Simulation summary

NbCrPt5 (space group Amm2, No. 38) / r²SCAN / calculated bandgap energy 0.00 eV